First-principles data

PBE gives FeMoO4Cl [P4/nmm] a density of 3.18 g/cm³, an energy above competing phases of -24 meV/atom and a cohesive energy of 5.18 eV/atom.
r²SCAN gives Au2P7 [C2/m] a density of 5.61 g/cm³, an energy above competing phases of 5 meV/atom and a cohesive energy of 3.49 eV/atom.
r²SCAN gives Y4Os3Ga5 [P-1] a density of 9.64 g/cm³, an energy above competing phases of 82 meV/atom, a cohesive energy of 5.11 eV/atom and a states at Fermi level of 0.59 per eV per atom.
PBE+U gives 2H-barium nickel trioxide a density of 5.95 g/cm³.
PBE predicts that UCo [I2_13] has a density of 15.72 g/cm³, an energy above competing phases of -82 meV/atom, a cohesive energy of 5.91 eV/atom and a states at Fermi level of 1.35 per eV per atom. Measurements on UCo (I213) find a density of 15.37 g/cm³ (body-centered cubic).
r²SCAN gives CaCu4Al8 [I4/mmm] a density of 4.32 g/cm³, a cohesive energy of 3.86 eV/atom and a states at Fermi level of 0.20 per eV per atom.
r²SCAN predicts that LaYNi4 [F-43m] has a density of 8.17 g/cm³, an energy above competing phases of 30 meV/atom, a cohesive energy of 4.74 eV/atom and a states at Fermi level of 0.42 per eV per atom.
r²SCAN gives GdLu2ScAl4 [P4/mmm] a density of 6.39 g/cm³, a cohesive energy of 4.31 eV/atom and a states at Fermi level of 0.34 per eV per atom.